Relaxed structures from a DFT study of the ligand transfer Cl* + Hacnac → acnac* + HCl (acnac = 4-iminopent-2-en-2-olate), which hands acnac to a top Mg atom (originally bonded to 5 Cl) on MgCl2(10-14)

They can include metastable forms and reference structures, such as a clean host or a free molecule. Learned potentials proposed many of the starting structures, and made any amorphous part.

A slab (C5Cl48H9Mg24NO), relaxed in r2SCAN+rVV10 with the first 18 atoms held:
88
Lattice="13.0282 0 0 -5.1109 11.9838 0 0 0 27.5" pbc="T T F"
Cl 9.892 1.832 6.002
Cl 6.869 3.83 6.003
Cl 3.846 5.826 6.003
Cl 0.823 7.823 6.002
Cl -2.2 9.82 6
Cl 7.805 11.818 6
Cl 5.068 1.102 6.438
Cl 2.045 3.099 6.439
Cl -0.978 5.096 6.438
Cl 9.027 7.093 6.437
Cl 6.004 9.091 6.437
Cl 2.981 11.088 6.437
Mg 7.574 1.609 6.532
Mg 4.551 3.606 6.533
Mg 1.528 5.603 6.533
Mg -1.496 7.6 6.531
Mg 8.51 9.597 6.531
Mg 5.486 11.595 6.531
Mg 4.963 0.944 8.915
Mg 1.924 2.927 8.92
Mg -1.093 4.922 8.932
Mg 8.916 6.915 8.92
Mg 5.9 8.934 8.914
Mg 2.879 10.934 8.917
Cl 2.512 0.507 8.964
Cl 7.436 1.397 8.959
Cl -0.53 2.501 8.991
Cl 4.4 3.39 8.956
Cl 9.49 4.49 8.994
Cl 1.378 5.381 8.959
Cl 6.458 6.51 8.96
Cl -1.64 7.376 8.957
Cl 3.444 8.509 8.964
Cl 8.371 9.377 8.954
Cl 0.425 10.503 8.965
Cl 5.347 11.386 8.959
Cl 4.898 0.848 11.43
Cl 1.871 2.834 11.43
Cl 6.921 3.977 11.414
Cl 8.851 6.835 11.425
Cl 5.835 8.837 11.427
Cl -2.09 9.937 11.45
Cl 2.815 10.835 11.432
Cl 7.918 11.922 11.436
Mg 2.449 0.419 11.476
Mg -0.604 2.393 11.515
Mg 9.418 4.382 11.524
Cl -1.149 4.835 11.458
Cl 3.908 5.97 11.451
Mg 6.402 6.417 11.472
Cl 0.913 7.96 11.452
Mg 3.391 8.426 11.47
Mg 0.373 10.423 11.47
Cl 9.989 1.969 11.65
Mg 6.797 3.747 13.827
Mg 3.801 5.766 13.87
Mg 0.809 7.796 13.861
Mg -2.227 9.755 13.866
Mg 7.76 11.692 13.855
Cl 2.373 0.235 13.966
Cl -0.545 2.202 13.982
Cl 9.212 4.364 13.978
Cl 6.264 6.278 13.958
Cl 3.281 8.265 13.973
Cl 0.272 10.262 13.972
Cl 7.445 1.508 14.274
Mg 9.87 1.749 14.258
Cl 5.458 11.414 14.309
Cl 4.476 3.551 14.426
Cl 8.508 9.486 14.447
Cl 1.469 5.572 14.493
Cl -1.497 7.536 14.479
H -1.431 3.64 15.878
H -0.727 5.225 15.996
O 10.193 2.258 16.131
N -1.359 4.528 16.358
H 7.696 1.683 17.028
C 9.576 2.663 17.167
C 10.809 4.809 17.32
H -2.689 6.87 17.269
C 8.518 1.773 17.743
C 9.848 3.9 17.768
H 8.931 0.77 17.866
C -2.143 6.176 17.915
H -1.111 6.526 17.971
H 9.253 4.192 18.622
H 8.137 2.137 18.695
H -2.592 6.201 18.904

A slab (C5Cl48H9Mg24NO), relaxed in r2SCAN+rVV10 with the first 18 atoms held:
88
Lattice="13.0282 0 0 -5.1109 11.9838 0 0 0 27.5" pbc="T T F"
Cl 9.892 1.832 6.002
Cl 6.869 3.83 6.003
Cl 3.846 5.826 6.003
Cl 0.823 7.823 6.002
Cl -2.2 9.82 6
Cl 7.805 11.818 6
Cl 5.068 1.102 6.438
Cl 2.045 3.099 6.439
Cl -0.978 5.096 6.438
Cl 9.027 7.093 6.437
Cl 6.004 9.091 6.437
Cl 2.981 11.088 6.437
Mg 7.574 1.609 6.532
Mg 4.551 3.606 6.533
Mg 1.528 5.603 6.533
Mg -1.496 7.6 6.531
Mg 8.51 9.597 6.531
Mg 5.486 11.595 6.531
Mg 4.963 0.94 8.917
Mg 1.932 2.927 8.913
Mg -1.096 4.927 8.921
Mg 8.914 6.921 8.921
Mg 5.897 8.93 8.92
Mg 2.876 10.93 8.923
Cl 2.515 0.503 8.963
Cl 7.435 1.394 8.96
Cl -0.53 2.497 8.962
Cl 4.409 3.389 8.955
Cl 9.48 4.5 8.986
Cl 1.379 5.382 8.954
Cl 6.459 6.504 8.973
Cl -1.643 7.384 8.956
Cl 3.442 8.505 8.977
Cl 8.367 9.378 8.958
Cl 0.421 10.498 8.973
Cl 5.346 11.382 8.962
Cl 4.901 0.843 11.437
Cl 1.881 2.844 11.403
Cl -1.145 4.847 11.421
Cl 8.849 6.836 11.438
Cl 5.834 8.828 11.438
Cl 2.806 10.832 11.439
Mg 2.446 0.43 11.478
Mg -0.61 2.388 11.458
Cl 6.934 3.969 11.469
Mg 9.431 4.396 11.514
Cl 3.915 5.962 11.467
Mg 6.4 6.413 11.487
Cl 0.908 7.95 11.473
Mg 3.387 8.423 11.489
Cl -2.103 9.944 11.469
Mg 0.368 10.412 11.485
Cl 7.936 11.93 11.502
Cl 9.966 1.995 11.619
Cl -0.531 2.343 13.883
Mg 6.809 3.758 13.886
Mg 3.783 5.758 13.883
Mg 0.781 7.758 13.89
Mg -2.233 9.752 13.879
Cl 2.416 0.27 13.986
Cl 9.277 4.362 13.998
Cl 6.271 6.27 13.987
Cl 3.272 8.258 13.987
Cl 0.266 10.248 13.988
Mg 7.782 11.854 13.986
Cl 5.409 11.48 14.105
Mg 9.905 1.845 14.237
Cl 7.506 1.58 14.497
Cl 4.48 3.548 14.465
Cl 1.475 5.551 14.516
Cl -1.533 7.536 14.49
Cl 8.501 9.569 14.529
O 10.558 1.999 16.155
H 11.593 0.236 16.264
H -1.845 4.801 16.261
N 12.599 0.161 16.404
H 7.829 11.21 16.595
H 2.222 1.017 16.701
C 11.286 2.772 16.828
C 0.153 1.18 17.105
H 9.744 4.223 17.094
C 10.831 4.172 17.087
C -0.459 2.388 17.316
C 1.549 0.933 17.561
H 0.106 3.136 17.854
H -1.782 4.573 18.01
H -3.446 11.909 17.966
H 1.857 1.661 18.306

A slab (C5Cl48H9Mg24NO), relaxed in r2SCAN+rVV10 with the first 18 atoms held:
88
Lattice="13.0282 0 0 -5.1109 11.9838 0 0 0 27.5" pbc="T T F"
Cl 9.892 1.832 6.002
Cl 6.869 3.83 6.003
Cl 3.846 5.826 6.003
Cl 0.823 7.823 6.002
Cl -2.2 9.82 6
Cl 7.805 11.818 6
Cl 5.068 1.102 6.438
Cl 2.045 3.099 6.439
Cl -0.978 5.096 6.438
Cl 9.027 7.093 6.437
Cl 6.004 9.091 6.437
Cl 2.981 11.088 6.437
Mg 7.574 1.609 6.532
Mg 4.551 3.606 6.533
Mg 1.528 5.603 6.533
Mg -1.496 7.6 6.531
Mg 8.51 9.597 6.531
Mg 5.486 11.595 6.531
Mg 4.962 0.94 8.918
Mg 1.932 2.927 8.915
Mg -1.095 4.927 8.921
Mg 8.915 6.921 8.92
Mg 5.897 8.929 8.919
Mg 2.876 10.93 8.921
Cl 2.514 0.503 8.966
Cl 7.434 1.394 8.96
Cl -0.529 2.497 8.963
Cl 4.409 3.388 8.956
Cl 9.482 4.5 8.986
Cl 1.38 5.381 8.955
Cl 6.46 6.503 8.972
Cl -1.642 7.383 8.956
Cl 3.442 8.504 8.974
Cl 8.367 9.378 8.957
Cl 0.421 10.498 8.972
Cl 5.346 11.382 8.962
Cl 4.899 0.842 11.439
Cl 1.88 2.842 11.408
Cl -1.143 4.846 11.425
Cl 8.851 6.836 11.437
Cl 5.834 8.828 11.436
Cl 2.805 10.831 11.437
Mg 2.444 0.429 11.483
Mg -0.61 2.386 11.46
Cl 6.937 3.97 11.468
Mg 9.433 4.397 11.514
Cl 3.916 5.963 11.462
Mg 6.402 6.413 11.486
Cl 0.907 7.95 11.467
Mg 3.387 8.422 11.485
Cl -2.104 9.943 11.463
Mg 0.367 10.411 11.481
Cl 7.934 11.927 11.497
Cl 9.965 1.997 11.614
Cl -0.533 2.325 13.888
Mg 6.81 3.759 13.885
Mg 3.782 5.757 13.877
Mg 0.777 7.754 13.883
Mg -2.239 9.743 13.87
Cl 2.402 0.255 13.998
Cl 9.279 4.361 13.999
Cl 6.271 6.272 13.986
Cl 3.271 8.254 13.983
Cl 0.263 10.242 13.984
Mg 7.764 11.831 13.978
Cl 5.388 11.474 14.081
Mg 9.904 1.844 14.236
Cl 4.481 3.548 14.449
Cl 7.508 1.582 14.502
Cl 1.471 5.548 14.502
Cl -1.536 7.53 14.483
Cl 8.486 9.543 14.496
O 10.565 1.983 16.154
H -1.705 4.746 16.203
H 11.539 0.186 16.252
N 12.539 0.079 16.407
H 7.739 11.114 16.58
H 2.13 0.486 16.831
C 11.32 2.733 16.824
C 10.935 4.16 17.045
H 9.853 4.269 17.045
C 0.112 1.063 17.141
C -0.453 2.295 17.343
C 1.465 0.729 17.664
H 0.13 3.017 17.896
H -1.659 4.564 17.959
H 1.892 1.559 18.22
H -3.694 11.834 18.312

A slab (C5Cl47H8Mg24NO), relaxed in r2SCAN+rVV10 with the first 18 atoms held:
86
Lattice="13.0282 0 0 -5.1109 11.9838 0 0 0 27.5" pbc="T T F"
Cl 9.892 1.832 6.002
Cl 6.869 3.83 6.003
Cl 3.846 5.826 6.003
Cl 0.823 7.823 6.002
Cl -2.2 9.82 6
Cl 7.805 11.818 6
Cl 5.068 1.102 6.438
Cl 2.045 3.099 6.439
Cl -0.978 5.096 6.438
Cl 9.027 7.093 6.437
Cl 6.004 9.091 6.437
Cl 2.981 11.088 6.437
Mg 7.574 1.609 6.532
Mg 4.551 3.606 6.533
Mg 1.528 5.603 6.533
Mg -1.496 7.6 6.531
Mg 8.51 9.597 6.531
Mg 5.486 11.595 6.531
Mg 4.953 0.936 8.922
Mg 1.917 2.912 8.933
Mg -1.093 4.913 8.93
Cl 6.461 6.521 8.946
Mg 8.919 6.924 8.909
Cl 3.451 8.51 8.939
Mg 5.904 8.943 8.909
Mg 2.883 10.938 8.913
Cl 2.496 0.497 8.991
Cl 7.434 1.398 8.96
Cl -0.534 2.485 9.029
Cl 4.394 3.379 8.959
Cl 9.489 4.493 8.98
Cl 1.376 5.365 8.96
Cl -1.639 7.374 8.952
Cl 8.37 9.388 8.955
Cl 0.435 10.504 8.956
Cl 5.353 11.394 8.961
Cl 4.898 0.84 11.437
Cl 6.945 3.998 11.401
Cl -1.153 4.851 11.447
Cl 3.926 5.953 11.404
Cl 8.849 6.855 11.404
Cl 0.919 7.944 11.409
Mg 3.374 8.395 11.436
Cl 5.821 8.842 11.429
Cl -2.064 9.94 11.411
Cl 2.831 10.822 11.424
Mg 2.442 0.396 11.518
Cl 1.869 2.809 11.461
Mg 9.426 4.429 11.5
Mg 6.402 6.428 11.453
Mg 0.387 10.412 11.465
Mg -0.605 2.398 11.57
Cl 7.889 11.914 11.6
Cl 9.967 2.009 11.686
Mg 6.77 3.761 13.806
Mg 3.783 5.709 13.821
Mg 0.812 7.697 13.83
Mg -2.15 9.641 13.819
Cl 6.233 6.271 13.944
Cl 3.274 8.234 13.935
Cl 2.438 0.157 14.04
Cl -0.658 2.286 14.005
Cl 9.2 4.516 14.009
Cl 0.306 10.202 13.951
Cl 7.509 1.545 14.143
Mg 7.942 11.583 14.057
Cl 8.577 9.276 14.158
Mg 9.855 2.192 14.275
Cl 4.48 3.501 14.389
Cl 1.493 5.481 14.377
Cl -1.466 7.438 14.408
H 5.928 9.074 15.162
N 6.493 11.654 15.444
H 11.43 0.649 15.661
O 9.966 1.751 16.142
C 5.784 9.451 16.174
C 5.655 10.941 16.174
H 4.912 8.973 16.615
H 6.671 9.162 16.744
C 9.407 0.894 16.928
C 4.651 11.536 16.977
H 7.479 1.739 17.152
H 4.079 10.891 17.63
C 8.304 1.418 17.794
H 8.658 2.299 18.333
H 7.939 0.676 18.501

A slab (C5Cl48H9Mg24NO), relaxed in r2SCAN+rVV10 with the first 18 atoms held:
88
Lattice="13.0282 0 0 -5.1109 11.9838 0 0 0 27.5" pbc="T T F"
Cl 9.892 1.832 6.002
Cl 6.869 3.83 6.003
Cl 3.846 5.826 6.003
Cl 0.823 7.823 6.002
Cl -2.2 9.82 6
Cl 7.805 11.818 6
Cl 5.068 1.102 6.438
Cl 2.045 3.099 6.439
Cl -0.978 5.096 6.438
Cl 9.027 7.093 6.437
Cl 6.004 9.091 6.437
Cl 2.981 11.088 6.437
Mg 7.574 1.609 6.532
Mg 4.551 3.606 6.533
Mg 1.528 5.603 6.533
Mg -1.496 7.6 6.531
Mg 8.51 9.597 6.531
Mg 5.486 11.595 6.531
Mg 4.962 0.944 8.915
Mg 1.924 2.926 8.92
Mg -1.094 4.921 8.932
Mg 8.916 6.914 8.92
Mg 5.9 8.932 8.914
Mg 2.879 10.933 8.918
Cl 2.512 0.506 8.964
Cl 7.436 1.396 8.96
Cl -0.531 2.501 8.991
Cl 4.4 3.39 8.956
Cl 9.49 4.489 8.995
Cl 1.377 5.38 8.959
Cl 6.458 6.508 8.96
Cl -1.64 7.375 8.958
Cl 3.444 8.507 8.965
Cl 8.371 9.375 8.954
Cl 0.425 10.502 8.965
Cl 5.347 11.385 8.959
Cl 4.898 0.848 11.43
Cl 1.871 2.833 11.43
Cl 6.922 3.977 11.416
Cl 8.851 6.834 11.426
Cl 5.836 8.836 11.428
Cl -2.091 9.936 11.449
Cl 2.814 10.835 11.433
Cl 7.917 11.921 11.436
Mg 2.449 0.418 11.476
Mg -0.605 2.392 11.515
Mg 9.419 4.382 11.526
Cl -1.149 4.834 11.459
Cl 3.909 5.97 11.453
Mg 6.403 6.417 11.473
Cl 0.913 7.958 11.452
Mg 3.392 8.426 11.471
Mg 0.372 10.423 11.471
Cl 9.988 1.969 11.651
Mg 6.796 3.747 13.829
Mg 3.802 5.766 13.871
Mg 0.807 7.795 13.861
Mg -2.229 9.752 13.865
Mg 7.759 11.688 13.853
Cl 2.371 0.231 13.966
Cl -0.544 2.199 13.982
Cl 9.213 4.365 13.98
Cl 6.264 6.277 13.961
Cl 3.28 8.265 13.973
Cl 0.271 10.26 13.972
Cl 7.444 1.508 14.276
Mg 9.87 1.75 14.263
Cl 5.457 11.415 14.312
Cl 4.475 3.55 14.428
Cl 8.505 9.482 14.443
Cl 1.469 5.572 14.496
Cl -1.499 7.535 14.48
H -1.416 3.623 15.878
H -0.687 5.197 15.994
O 10.193 2.258 16.135
N -1.335 4.513 16.353
H 7.72 1.658 17.021
C 9.579 2.677 17.168
C 10.834 4.81 17.311
H -2.68 6.866 17.274
C 8.518 1.796 17.754
C 9.861 3.915 17.761
H 8.945 0.807 17.935
C -2.104 6.179 17.899
H -1.074 6.537 17.915
H 9.268 4.219 18.611
H 8.106 2.194 18.678
H -2.515 6.202 18.905
